Within DFT (r2SCAN), a Ga atom (bonded to 4 O; to 5 O without the defect; 2.30 Å from the defect) at an O vacancy (charge +2; the missing O was bonded to 3 In and 1 Ga; nearest metals In at 2.2 Å, Ga at 2.3 Å, In at 2.3 Å, In at 2.8 Å and Ga at 3.1 Å) in amorphous indium gallium oxide with an atomic In:Ga ratio of 3:1 (remark: such values missed their lab check; a learned potential made the glass) is found to have a quadrupole coupling C_Q of ⁷¹Ga of 17.8 MHz and a field-gradient asymmetry η of 0.32.
Within LAK on r2SCAN geometries, a Ga atom (bonded to 4 O; 3.53 Å from the defect) at an O vacancy holding one H (charge +1; as H on metal; the missing O was bonded to 1 In, 1 Ga and 2 Zn; nearest metals In at 2.0 Å, Zn at 2.3 Å, Zn at 2.4 Å, Ga at 2.7 Å and Zn at 3.5 Å) in amorphous indium gallium zinc oxide with an atomic ratio of In:Ga:Zn = 1:1:2 (remark: such values missed their lab check; a learned potential made the glass; includes a lasting rearrangement of the glass) is found to have a quadrupole coupling C_Q of ⁷¹Ga of 26.2 MHz.
A Ga atom (bonded to 4 O; 2.94 Å from the defect) at interstitial H (charge -1; as a hydroxyl; nearest metals Zn at 2.5 Å, In at 2.8 Å, Ga at 2.9 Å, In at 2.9 Å and Ga at 3.5 Å) in low-density a-InGaZnO₄ (ρ = 4.75 g/cm³) was studied in LAK on r2SCAN geometries (remark: such values missed their lab check; a learned potential made the glass; it may ionize in a larger cell; metals trap two of the electrons, and in HSE06 such forms are almost never as stable as charge +1; includes a lasting rearrangement of the glass), where its quadrupole coupling C_Q of ⁷¹Ga equals -7.9 MHz.
A Ga atom (with a share of the trapped electrons; neighbours O at 1.87, 1.89 and 1.97 Å; nearest metal Ga at 2.38 Å; 3.97 Å from the defect) at interstitial H (charge -1; as a hydroxyl; nearest metals Ga at 2.4 Å, Ga at 2.4 Å, Ga at 2.5 Å, Ga at 2.5 Å and Ga at 2.6 Å) in amorphous Ga-Zn oxide (Ga:Zn = 2:1) was studied in LAK on r2SCAN geometries (remark: such values missed their lab check; a learned potential made the glass; metals trap two of the electrons, and in HSE06 such forms are almost never as stable as charge +1), where its quadrupole coupling C_Q of ⁷¹Ga equals 30.4 MHz and its field-gradient asymmetry η equals 0.40.
A Ga atom (bonded to 4 O at 1.83 to 1.93 Å) in amorphous indium gallium zinc oxide with an atomic ratio of In:Ga:Zn = 1:3:2 (defect-free quenched configuration #2) was studied in LAK on r2SCAN geometries (remark: such values missed their lab check; a learned potential made the glass), where its quadrupole coupling C_Q of ⁷¹Ga equals 17.2 MHz.
A Ga atom (bonded to 4 O at 1.83 to 1.86 Å) in amorphous indium gallium zinc oxide with an atomic ratio of In:Ga:Zn = 1:3:6 (defect-free quenched configuration #4) was studied in LAK on r2SCAN geometries (remark: such values missed their lab check; a learned potential made the glass), where its quadrupole coupling C_Q of ⁷¹Ga equals 17.8 MHz.
Within LAK on r2SCAN geometries, a Ga atom (neighbours O at 1.82, 1.87 and 1.89 Å; H at 1.58 Å; nearest metal Zn at 3.20 Å; 1.58 Å from the defect) at an O vacancy holding one H (charge -1; as H on metal; the missing O was bonded to 1 In, 1 Ga and 2 Zn; nearest metals In at 1.4 Å, In at 2.1 Å, In at 2.1 Å, Zn at 3.0 Å and Ga at 3.4 Å) in amorphous indium gallium zinc oxide with an atomic ratio of In:Ga:Zn = 4:2:3 (remark: such values missed their lab check; a learned potential made the glass; metals trap two of the electrons, and in HSE06 such forms are almost never as stable as charge +1) is found to have a quadrupole coupling C_Q of ⁷¹Ga of 17.3 MHz and a field-gradient asymmetry η of 0.66.
A Ga atom (bonded to 4 O; 2.88 Å from the defect) at an O vacancy holding one H (charge +1; as H on metal; the missing O was bonded to 1 In and 2 Ga; nearest metals Ga at 1.9 Å, In at 2.5 Å, Ga at 2.9 Å, Ga at 2.9 Å and Ga at 3.3 Å) in amorphous indium gallium zinc oxide with an atomic ratio of In:Ga:Zn = 1:4:1 was studied in HSE06 on r2SCAN geometries (remark: such values missed their lab check; a learned potential made the glass), where its quadrupole coupling C_Q of ⁷¹Ga equals -12.0 MHz.
A Ga atom (bonded to 4 O; 3.94 Å from the defect) at interstitial H (charge +1; as a hydroxyl; nearest metals Zn at 2.3 Å, In at 2.4 Å, In at 2.5 Å, Zn at 2.6 Å and In at 3.0 Å) in amorphous indium gallium zinc oxide with an atomic ratio of In:Ga:Zn = 5:1:6 was studied in DFT (r2SCAN) (remark: such values missed their lab check; a learned potential made the glass), where its quadrupole coupling C_Q of ⁷¹Ga equals 18.7 MHz and its field-gradient asymmetry η equals 0.06.
Within LAK on r2SCAN geometries, a Ga atom (neighbours O at 1.84, 1.92 and 1.97 Å; H at 1.52 Å; nearest metal Ga at 2.89 Å; 1.52 Å from the defect) at interstitial H (charge -1; as H on metal; nearest metals Ga at 1.5 Å, Ga at 2.3 Å, Ga at 3.0 Å, Ga at 3.4 Å and Ga at 3.5 Å) in amorphous Ga₂O₃ (remark: such values missed their lab check; a learned potential made the glass; usually not the lowest form at this charge; includes a lasting rearrangement of the glass; the sign means little, as η is near 1) is found to have a quadrupole coupling C_Q of ⁷¹Ga of -29.6 MHz and a field-gradient asymmetry η of 0.97.
A Ga atom (bonded to 4 O; 3.91 Å from the defect) at interstitial H (charge -1; as a hydroxyl; nearest metals Ga at 2.4 Å, In at 2.5 Å, Ga at 3.0 Å, In at 3.3 Å and Ga at 3.3 Å) in amorphous indium gallium zinc oxide with an atomic ratio of In:Ga:Zn = 1:2:1 was studied in HSE06 on r2SCAN geometries (remark: such values missed their lab check; a learned potential made the glass; metals trap two of the electrons, and in HSE06 such forms are almost never as stable as charge +1; includes a lasting rearrangement of the glass; the sign means little, as η is near 1), where its quadrupole coupling C_Q of ⁷¹Ga equals 15.1 MHz.
A Ga atom (bonded to 4 O at 1.82 to 1.89 Å) in amorphous indium gallium zinc oxide with an atomic ratio of In:Ga:Zn = 2:1:1 (defect-free quenched configuration #4) was studied in HSE06 on r2SCAN geometries (remark: such values missed their lab check; a learned potential made the glass), where its quadrupole coupling C_Q of ⁷¹Ga equals 8.9 MHz.
A Ga atom (bonded to 4 O; 3.06 Å from the defect) at interstitial H (charge -1; as H on metal; nearest metals Zn at 1.7 Å, Ga at 1.7 Å, Zn at 2.8 Å, Zn at 2.9 Å and Ga at 3.1 Å) in amorphous indium gallium zinc oxide with an atomic ratio of In:Ga:Zn = 5:1:3 was studied in DFT (r2SCAN) (remark: such values missed their lab check; a learned potential made the glass; usually not the lowest form at this charge; includes a lasting rearrangement of the glass), where its quadrupole coupling C_Q of ⁷¹Ga equals -10.0 MHz and its field-gradient asymmetry η equals 0.82.
Within HSE06 on r2SCAN geometries, a Ga atom (bonded to 6 O; to 5 O without the defect; 2.44 Å from the defect) at interstitial H (charge -1; as a hydroxyl; nearest metals Ga at 2.3 Å, Ga at 2.4 Å, Ga at 2.5 Å, In at 2.5 Å and In at 2.8 Å) in amorphous In-Ga-Zn oxide (In:Ga:Zn = 2:3:1) (remark: such values missed their lab check; a learned potential made the glass; it may ionize in a larger cell; metals trap two of the electrons, and in HSE06 such forms are almost never as stable as charge +1) is found to have a quadrupole coupling C_Q of ⁷¹Ga of 13.3 MHz.
A Ga atom (bonded to 5 O; 3.07 Å from the defect) at interstitial H (charge +1; as a hydroxyl; nearest metals Ga at 2.5 Å, Ga at 2.5 Å, Zn at 2.6 Å, Zn at 2.9 Å and Ga at 3.1 Å) in amorphous gallium zinc oxide with an atomic Ga:Zn ratio of 5:1 was studied in DFT (r2SCAN) (remark: such values missed their lab check; a learned potential made the glass), where its quadrupole coupling C_Q of ⁷¹Ga equals -17.2 MHz and its field-gradient asymmetry η equals 0.49.
A Ga atom (bonded to 4 O; 3.36 Å from the defect) at interstitial H (charge -1; as H on metal; nearest metals Ga at 1.6 Å, Ga at 2.2 Å, Ga at 3.0 Å, Zn at 3.1 Å and Zn at 3.3 Å) in amorphous Ga-Zn oxide (Ga:Zn = 1:1) was studied in LAK on r2SCAN geometries (remark: such values missed their lab check; a learned potential made the glass; usually not the lowest form at this charge), where its quadrupole coupling C_Q of ⁷¹Ga equals 13.1 MHz.